We ran DFT-r2SCAN on BiAl2SbTe4 (P2/m, #10) (3 GPa) and found that its softest optical mode frequency at q = 0 (negative if unstable) is -28.97 cm-1.
When ZrSrO3 (Pnma, #62) (sheared by +6.75% between the [010] and [100] axes) is calculated with DFT-r2SCAN, the softest optical mode frequency at q = 0 (negative if unstable) is 78.25 cm-1, the mean high-frequency relative permittivity is 4.261 and the direction-averaged n(0) is 2.064.
When H4SnNCl3 (R3) (at 3 GPa) is calculated with rVV10, the softest optical mode frequency at q = 0 (negative if unstable) is 57.42 cm-1.
We ran PET-OMat-S+D3(BJ) (machine-learned potential) on Zn3CdMgS5 (R3m, #160) and found that its softest optical mode frequency at q = 0 (negative if unstable) is 32.44 cm-1, its lattice thermal conductivity at 300 K, averaged over x, y and z is 8.223 W m-1 K-1, its κ_L perpendicular to c at 300 K is 10.22 W m-1 K-1, its lattice thermal conductivity κ_L along c at 300 K is 4.235 W m-1 K-1 and its isotropic average of the lattice thermal conductivity tensor at 300 K in the absence of isotopic disorder is 8.598 W m-1 K-1.
We ran DFT-r2SCAN on IrKS2 (P-3m1, #164) and found that its softest optical mode frequency at q = 0 (negative if unstable) is 102.5 cm-1, its mean high-frequency relative permittivity is 7.673 and its direction-averaged n(0) is 2.770.
When Ni2Nb (Cmcm, #63) ((001) in-plane biaxial strain of +0.8%) is calculated with SevenNet-0 (machine-learned potential), the softest optical mode frequency at q = 0 (negative if unstable) is 102.7 cm-1.
We ran MACE-MPA-0 (machine-learned potential) on Zn2MoTa3C2 (P3m1, #156) and found that its softest optical mode frequency at q = 0 (negative if unstable) is 55.08 cm-1.
When Zn2BeS3 (Imm2, #44) (9 GPa) is calculated with DFT (LDA), the softest optical mode frequency at q = 0 (negative if unstable) is 86.41 cm-1, the mean high-frequency relative permittivity is 6.056 and the direction-averaged n(0) is 2.461.
We ran DFT-r2SCAN on TaCa3N3 (Cmcm, #63) and found that its softest optical mode frequency at q = 0 (negative if unstable) is 32.84 cm-1, its lattice thermal conductivity at 300 K, averaged over x, y and z is 5.822 W m-1 K-1 and its isotropic average of the lattice thermal conductivity tensor at 300 K in the absence of isotopic disorder is 5.845 W m-1 K-1.
When Hf2S (P63/mmc, #194) ((10-10)-plane biaxial strain: +2.4%, cell clamped out of plane) is calculated with MACE-MPA-0 (machine-learned potential), the softest optical mode frequency at q = 0 (negative if unstable) is 59.01 cm-1.
We ran DFT-PBEsol on In4Cd4Sr3Ba (Pm, #6) and found that its softest optical mode frequency at q = 0 (negative if unstable) is 47.01 cm-1.
When CuSrH4 (I4/mcm, #140) is calculated with DFT-r2SCAN, the softest optical mode frequency at q = 0 (negative if unstable) is -190.2 cm-1.
We ran DFT-r2SCAN on AgGa3As2Se2 (P-4m2) and found that its softest optical mode frequency at q = 0 (negative if unstable) is 31.31 cm-1.
We ran DFT-r2SCAN on InNa3I2Cl4 (P-1, #2) and found that its softest optical mode frequency at q = 0 (negative if unstable) is 42.26 cm-1.
When In4Al2PSb5 (P3m1) is calculated with DFT-r2SCAN, the softest optical mode frequency at q = 0 (negative if unstable) is 25.23 cm-1.
When Pt3Nb (Pm-3m, #221) (at the lattice parameters of NbCo3) is calculated with MACE-MPA-0 (machine-learned potential), the softest optical mode frequency at q = 0 (negative if unstable) is 189.0 cm-1.
We ran DFT-r2SCAN on AlGa5P4Sb2 (Pmm2, #25) and found that its softest optical mode frequency at q = 0 (negative if unstable) is 53.46 cm-1.
When Zn2MgSrF8 (Cmmm, #65) ((001) in-plane biaxial strain of +2.4%) is calculated with r2SCAN+D4, the softest optical mode frequency at q = 0 (negative if unstable) is 51.92 cm-1, the mean high-frequency relative permittivity is 2.179 and the direction-averaged n(0) is 1.476.
We ran DFT-r2SCAN on chalcopyrite ZnGeAs2 (I-42d, #122) (-3% strain along [100], no Poisson relaxation) and found that its softest optical mode frequency at q = 0 (negative if unstable) is 71.83 cm-1.
We ran Hartree-Fock+SOC on HgLiAgSiS4 (I-4, #82) and found that its softest optical mode frequency at q = 0 (negative if unstable) is 45.73 cm-1.
We ran DFT-HSE06 on Au2CaP (Cm, #8) and found that its softest optical mode frequency at q = 0 (negative if unstable) is 49.66 cm-1.
We ran rev-vdW-DF2 on PdSe2I6 (P-1, #2) (4 GPa) and found that its softest optical mode frequency at q = 0 (negative if unstable) is 35.90 cm-1.
We ran DFT-HSE06 on PtSnO4 (I41md, #109) and found that its softest optical mode frequency at q = 0 (negative if unstable) is 90.37 cm-1.
When rhombohedral MoS2 (1 GPa) is calculated with vdW-DF-cx, the softest optical mode frequency at q = 0 (negative if unstable) is 288.7 cm-1.
We ran DFT-PBEsol on NiFe5 (P4/mmm, #123) (remark: not the ground state) and found that its softest optical mode frequency at q = 0 (negative if unstable) is 82.86 cm-1.
When MoSrSe4 (I41/a, #88) is calculated with LDA+U, the softest optical mode frequency at q = 0 (negative if unstable) is -26.03 cm-1.
Experiment gives Al2MgO4 (spinel, Fd-3m) a thermal conductivity of 0.15 W/(cm K) (single crystal, 298 K) and a thermal conductivity of 14.6 W/(m K) (300 K). We ran DFT-PBEsol on Al2MgO4 (R3m, #160) and found that its softest optical mode frequency at q = 0 (negative if unstable) is 221.5 cm-1, its lattice thermal conductivity at 300 K, averaged over x, y and z is 25.25 W m-1 K-1, its κ_L perpendicular to c at 300 K is 25.11 W m-1 K-1, its lattice thermal conductivity κ_L along c at 300 K is 25.53 W m-1 K-1 and its isotropic average of the lattice thermal conductivity tensor at 300 K in the absence of isotopic disorder is 25.47 W m-1 K-1.
We ran MACE-MPA-0 (machine-learned potential) on Ni4AgZr (F-43m, #216) and found that its softest optical mode frequency at q = 0 (negative if unstable) is 115.4 cm-1.
We ran DFT-r2SCAN on AlGa2ZnBa (I-4m2, #119) (+2% strain applied along the [001] axis) and found that its softest optical mode frequency at q = 0 (negative if unstable) is 76.91 cm-1.
We ran SevenNet-0 (machine-learned potential) on Pb3TeO4I2 (Amm2, #38) and found that its softest optical mode frequency at q = 0 (negative if unstable) is 37.81 cm-1.
When AlCuPtAg (Pmmm, #47) is calculated with EAM (force field) (remark: doubtful: it relaxed to a cell whose proportions differ from the given one's by over 8%), the softest optical mode frequency at q = 0 (negative if unstable) is 106.7 cm-1.
When Zn4SSe3 (P3m1) is calculated with DFT-r2SCAN, the softest optical mode frequency at q = 0 (negative if unstable) is 44.88 cm-1, the mean high-frequency relative permittivity is 6.067 and the direction-averaged n(0) is 2.463.